DFT results

We ran r2SCAN+U on ScNpO<sub>3</sub> in Pnma and found that its volume is 13.0 Å³ per atom.
We ran r2SCAN+rVV10 on C<sub>21</sub>H<sub>16</sub>OS in P-1 and found that its volume is 9.8 Å³ per atom.